Ta4Pd(001) slab [Fmmm], 11.1 Å thick by DFT (r2SCAN) => specific surface energy 2.56 J/m2
ordered MgS0.5Te0.5(110) slab [I-42d], 4.3 Å thick by MS1 => specific surface energy 0.37 J/m2
CsHg2GaSe4 [I222], (010) surface, 12.4 Å film by SevenNet-0 (machine-learned potential) => specific surface energy 0.06 J/m2
CsLaSTe(11-20) slab [R3m], 11.2 Å thick by r²SCAN+SOC (remark: doubtful: it includes the strain energy of another functional's geometry) => specific surface energy 0.46 J/m2
Cs2Tl3Cl5(010) slab [C2/m], 4.6 Å thick by DFT (r2SCAN) => specific surface energy 0.12 J/m2
CaPdBi [F-43m], (110) surface, 11.8 Å film by PET-OMat-S (machine-learned potential) => specific surface energy 0.61 J/m2
CoNiSi(001) slab [Pnma], 3.5 Å thick by hybrid DFT (HSE06) (remark: doubtful: it includes the strain energy of another functional's geometry) => specific surface energy 1.38 J/m2
Sc5RhAg4(101) slab [P4/mmm], 9.7 Å thick by hybrid DFT (HSE06) (remark: doubtful: it includes the strain energy of another functional's geometry) => specific surface energy 1.38 J/m2
zinc titanium nitride(010) slab [Pna2_1], 16.2 Å thick by DFT (PBEsol) => specific surface energy 1.73 J/m2
PdPb2 [I4/mcm], (100) surface, 13.8 Å film by DFT (PBEsol) => specific surface energy 0.67 J/m2
HfPd2Cu(100) slab [Pmmn], 9.1 Å thick by DFT (r2SCAN) => specific surface energy 1.73 J/m2
ScNb2B4(010) slab [Immm], 8.4 Å thick by optB88-vdW (remark: doubtful: it includes the strain energy of another functional's geometry) => specific surface energy 3.78 J/m2
WPt2Cu(110) slab [P4/mmm], 5.9 Å thick by DFT (r2SCAN) => specific surface energy 2.52 J/m2
AgCuZn2 [R-3m], (11-20) surface, 5.5 Å film by DFT (PBEsol) => specific surface energy 1.19 J/m2
KBiO2(100) slab [C2/c], 9.6 Å thick by MACE-MPA-0 (machine-learned potential) => specific surface energy 0.47 J/m2
Cs2PtHgBr6 [I4/mmm], (100) surface, 3.9 Å film by PET-OMat-S (machine-learned potential) => specific surface energy 0.09 J/m2